Calculated properties

With GGA-PBE, we obtain for MgZnO₂(010) (Cm, monoclinic) (6.6 Å film) a mean nearest-neighbor separation of 1.925 angstrom, a slab thickness d between the centres of the outermost atoms of 5.031 angstrom and a min. internuclear distance of 1.879 angstrom.
With LDA, we obtain for Na₂Cd₃Se₂S₂ (Cmm2, orthorhombic) a computed electronic band gap of 0.9 eV.
Calculations on O-site N (NO) (site 3 of 4) in ScInSi₂O₇ (C2, monoclinic) (14.3% N) with B3LYP yield a computed HOMO-LUMO gap of 2.734 eV, a net spin magnetic moment per cell of 1 Bohr magnetons and a largest local magnetic moment (spin contribution) of 0.557 Bohr magnetons.
With HSEsol, we obtain for Ge₃SiO₈ (Cmmm, orthorhombic) a computed largest gap near EF of 3.672 eV and a computed HOMO-LUMO gap of 3.672 eV.
Calculations on a sheet of WSTe (R3m) (4 layers) with PBE+D3(BJ) yield a cleavage energy of 0.9 J m-2.
Calculations on an ultrathin sheet of Ga₂SeS (R3m, rhombohedral) (2 layers) with PBE+D3(BJ) (remark: doubtful) yield an IP of 6.0 eV.
With r²SCAN, we obtain for ScRh3B (Pm-3m) a density of states within about 0.4 eV of the Fermi energy of 0.506 states/eV per atom.
Calculations on an ultrathin sheet of BN (P6̄m2, hexagonal) (2 layers) with r2SCAN+rVV10 yield an effective mass of electrons of 0.49 m_e.
With GGA-PBEsol, we obtain for the (10-10) surface of Sc2InGaO6 (P-3m1) (11.7 Å film) an IP of 5.4 eV.
Calculations on the (001) surface of reidite (ZrSiO4) (I41/a) (5.3 Å film) with LDA yield an IP of 7.7 eV.
With GGA-PBEsol, we obtain for antifluorite Na₂Te a unit-cell parameter a of 7.244 angstrom. As measured, it has a = 7.32 Å (CaF2 type).
With GGA-PBEsol, we obtain for a neutral C vacancy (VC) in Ti₂CN (R3̄m, rhombohedral) (28-atom cell) a density of states within about 0.4 eV of the Fermi energy of 0.315 states/eV per atom.